DFT results

At the r²SCAN+rVV10 with HSE06 band edges level, NbIr(110)/InP(110) (remark: this method failed a lab check: a barrier's change between two metals on one substrate) shows an electron injection barrier of 0.298 eV and a hole injection barrier of 1.08 eV.
At the r²SCAN+rVV10 with HSE06 band edges level, 1L GaS contacted by Pt3Sn(111) (remark: this method failed a lab check: a barrier's change between two contacts, against spectra) shows an electron injection barrier of 1.24 eV and a hole injection barrier of 2.03 eV.
According to r²SCAN+rVV10 with HSE06 band edges, Ta(110) on a MgF2(100) substrate has an electron injection barrier of 2.62 eV.
According to r²SCAN+rVV10 with HSE06 band edges, Pm-3m HfIr3(100) on Pmn21 Cu2MgSiS4(010) (remark: this method failed a lab check: a barrier's change between two metals on one substrate) has an electron injection barrier of 1.80 eV and a hole injection barrier of 1.31 eV.
According to r²SCAN+rVV10 with HSE06 band edges, Cu(001) on CaMoO4(001) (scheelite structure) has an electron injection barrier of 0.551 eV.
At the r²SCAN+rVV10 with HSE06 band edges level, Ni2Si(101)/Na2HgO2(110) (remark: this method failed a lab check: a barrier's change between two metals on one substrate) shows an electron injection barrier of 0.411 eV and a hole injection barrier of 2.38 eV.
According to r²SCAN+rVV10 with HSE06 band edges, MoSi2(101)/CaCN2(01-12) (remark: this method failed a lab check: a barrier's change between two metals on one substrate) has an electron injection barrier of 2.13 eV and a hole injection barrier of 2.73 eV.
According to r²SCAN+rVV10 with HSE06 band edges, Fm-3m ZrN(100) on Pm-3m RbCaF3(110), fit 4 (remark: this method failed a lab check: a barrier's change between two metals on one substrate) has an electron injection barrier of 0.823 eV and a hole injection barrier of 7.89 eV.
According to r²SCAN+rVV10 with HSE06 band edges, Ag(100)/InSb(100) (remark: this method failed a lab check: a barrier's change between two metals on one substrate) has an electron injection barrier of 0.0209 eV and a hole injection barrier of 0.0679 eV. As measured, Ag on InSb has a Schottky barrier for electrons of 0.18 eV.
At the r²SCAN+rVV10 with HSE06 band edges level, MoSi2(001)/hexagonal GaN(10-10) (remark: this method failed a lab check: a barrier's change between two metals on one substrate) shows an electron injection barrier of 0.864 eV and a hole injection barrier of 2.34 eV.
At the r²SCAN+rVV10 with HSE06 band edges level, Cu2SnTe3(010)/InAs(110) (remark: this method failed a lab check: a barrier's change between two metals on one substrate) shows an electron injection barrier of -0.0299 eV and a hole injection barrier of 0.321 eV.
According to r²SCAN with HSE06 band edges, Pb in contact with Si(001) has an electron injection barrier of 0.781 eV and a hole injection barrier of 0.338 eV. In experiments on Pb on Si, the Schottky barrier for electrons is 0.61 eV (single crystal, (111) face, intimate contact on vacuum-cleaved surface, J-V and photoelectric) and the Schottky barrier for holes is 0.55 eV (300 K).
According to r²SCAN+rVV10 with HSE06 band edges, LuS(100)/Ga2AsP(100) [zincblende (110)] (remark: this method failed a lab check: a barrier's change between two metals on one substrate) has an electron injection barrier of 1.30 eV and a hole injection barrier of 0.462 eV.
At the r²SCAN+rVV10 with HSE06 band edges level, Ru(0001) on YOF(0001) (rhombohedral oxyfluoride structure) shows an electron injection barrier of 2.95 eV.
According to r²SCAN with HSE06 band edges, Gd3Si5 in contact with CdTe(001) (remark: this method failed a lab check: a barrier's change between two contacts on one III–V crystal; this method failed a lab check: a barrier's change between two nitrides or other such compounds on Si or Ge; 4f levels left out) has an electron injection barrier of -0.0388 eV and a hole injection barrier of 1.28 eV.
At the r²SCAN+rVV10 with HSE06 band edges level, TaRu(101)/CeO2(110) (remark: this method failed a lab check: a barrier's change between two metals on one substrate) shows an electron injection barrier of 0.682 eV and a hole injection barrier of 2.80 eV.
According to r²SCAN+rVV10 with HSE06 band edges, FeNi3(100)/tetragonal ZrO2(001) (remark: this method failed a lab check: a barrier's change between two metals on one substrate) has an electron injection barrier of 1.25 eV and a hole injection barrier of 4.44 eV.
At the r²SCAN+rVV10 with HSE06 band edges level, Ni2In3(01-11)/InSb(100) (remark: this method failed a lab check: a barrier's change between two metals on one substrate) shows an electron injection barrier of -0.0574 eV and a hole injection barrier of 0.146 eV.
At the r²SCAN+rVV10 with HSE06 band edges level, Ag(110)/CuAlSe2(110), fit 3 (remark: this method failed a lab check: a barrier's change between two metals on one substrate) shows an electron injection barrier of 1.13 eV and a hole injection barrier of 1.18 eV.
According to r²SCAN+rVV10 with HSE06 band edges, TmIn3(111)/NiBr2(0001) (remark: this method failed a lab check: a barrier's change between two metals on one substrate; 4f levels left out) has an electron injection barrier of 1.06 eV and a hole injection barrier of 2.22 eV.
According to r²SCAN+rVV10 with HSE06 band edges, Co2FeGa(110)/PrScO3(100) (remark: this method failed a lab check: a barrier's change between two metals on one substrate; 4f levels left out) has an electron injection barrier of 2.65 eV and a hole injection barrier of 3.41 eV.
According to r²SCAN+rVV10 with HSE06 band edges, 1L MoSi2N4 contacted by Y(10-10) (remark: this method failed a lab check: a barrier's change between two contacts, against spectra) has an electron injection barrier of -0.114 eV and a hole injection barrier of 2.49 eV.
At the r²SCAN+rVV10 with HSE06 band edges level, δ-NbN(100)/cubic C(100) (remark: this method failed a lab check: a barrier's change between two metals on one substrate) shows an electron injection barrier of 4.48 eV and a hole injection barrier of 0.823 eV.
At the r²SCAN+rVV10 with HSE06 band edges level, Hf(0001)/Cu2CdGeSe4(001) (remark: this method failed a lab check: a barrier's change between two metals on one substrate) shows an electron injection barrier of 0.107 eV and a hole injection barrier of 0.721 eV.